First-principles data

| compound | case | theory | remark | result |
|---|---|---|---|---|
| wurtzite GaN co-doped with Li (12.5% of cation sites) and P (12.5% of cation sites) | stress-free, one quasi-random Ga36Li6P6N48 cell, single domain | r²SCAN+rVV10 | not checked against measurements | piezoelectric constant e33 0.38 C m⁻²; piezoelectric constant e31 -0.34 C m⁻²; piezoelectric constant e15 -0.25 C m⁻²; piezoelectric modulus e31,f of a laterally clamped film -0.44 C m⁻² |
| (111) surface of iridium with 25% of its fcc hollows occupied by oxygen in a 2×2 superstructure | surface O atom (bonded to 2 Ir, and to Si of the adsorbate; 0.5 Å above the adsorbate-free surface's top heavy atom) beside reacted SiH4 (split into SiH2 (on Ir and O) and 2 × H (on Ir)), coverage 0.98 per nm² | r²SCAN ΔSCF on r²SCAN+rVV10 geometries | its lab check passed, but had no case like this; other products may be lower | O 1s BE (vs. EF, one-point calibration to experiment) 529.85 eV |
| an adlayer of Cp on Mo(111) | 1.2 nm² cell | optB88-vdW//rev-vdW-DF2 | not checked against measurements | average formation energy per adsorbate at a coverage of 0.8 nm⁻², relative to gas-phase CH4 and H2 3.61 eV; average formation energy per adsorbate at a coverage of 1.7 nm⁻², relative to gas-phase CH4 and H2 3.82 eV; average formation energy per adsorbate at a coverage of 2.5 nm⁻², relative to gas-phase CH4 and H2 3.92 eV; average formation energy per adsorbate at a coverage of 3.3 nm⁻², relative to gas-phase CH4 and H2 4.06 eV; average formation energy per adsorbate at a coverage of 4.2 nm⁻², relative to gas-phase CH4 and H2 4.47 eV |
| gamma-indium(II) selenide | interstitial aluminum (Al(i)) | r²SCAN+rVV10 with HSE06 band edges + a hydrogenic model with r²SCAN's band mass | a lower state may be missing; the guest may have taken a host atom's site | (0/1+) charge transition level above the VBM 1.14 eV; (0/1+) charge transition level below the CBM 0.02 eV |
| bare (111) face of platinum | reaction MoCl5 → MoCl4* + Cl*, 1.07 nm² cell | r²SCAN+rVV10 | its electronic state is in doubt | qB(reacting Pt, TS) from Bader charge analysis -0.22 e; qB(reacting Mo, TS) from Bader charge analysis 1.71 e; qB(reacting Cl, TS) from Bader charge analysis -0.39 e |
| polar orthorhombic (space group No. 29) Hf0.5Zr0.5O2 co-substituted with La (6.25% of cation sites) and Ce (3.12% of cation sites) plus compensating O-site vacancies (1.56% of O sites) | stress-free, one quasi-random Zr15Hf14La2CeO63 cell | r²SCAN+rVV10 | - | effective coordination number of cerium 6.9; average bond length lav of Ce 2.279 Å; effective coordination number of oxygen 3.3; average bond length lav of O 2.147 Å |
| amorphous In-Zn oxide (In:Zn = 1:1) | Zn atom (bonded to 3 O; to 4 O without the defect; 1.59 Å from the defect) at an O vacancy (charge 0; the missing O was bonded to 2 In and 2 Zn; nearest metals Zn at 1.6 Å, In at 2.0 Å, Zn at 2.1 Å, In at 2.3 Å and Zn at 3.4 Å) | r2SCAN | not checked against measurements; a learned potential made the glass; it may ionize in a larger cell; with the core hole its sign may differ | Zn 1s binding energy shift in the initial-state approximation, relative to the Zn mean in the pristine film 0.95 eV; initial-state zinc 1s core-electron binding energy minus that of the same atom without the defect 0.84 eV |
| gaseous Cu(acac) | name: (acetylacetonato)copper | ωB97M-V//ωB97X-D3(BJ) | - | contribution of copper 3d atomic orbitals to the molecular orbital that loses an electron on vertical ionization 53 %; contribution of oxygen 2p atomic orbitals to the molecular orbital that loses an electron on vertical ionization 37 %; contribution of carbon 2p atomic orbitals to the molecular orbital that loses an electron on vertical ionization 6 %; RMS radius of the orbital vacated by vertical ionization 1.6 Å |